Compound & Symmetry & System & Theory & Result \\
\hline
(1 0 0)-oriented ordered Si0.5Sn0.5 surface & Pnnm, no. 58 & H-terminated 12.0 Å slab & DFT-PBEsol & conduction band minimum below the vacuum level 3.66 eV \\
BaAu2SnS4 & I222, no. 23 & Cl_S center, on 1 of 16 sublattice sites & DFT-PBEsol & net μ_spin per cell 0.992 Bohr magnetons; maximum site-projected spin moment 0.160 Bohr magnetons \\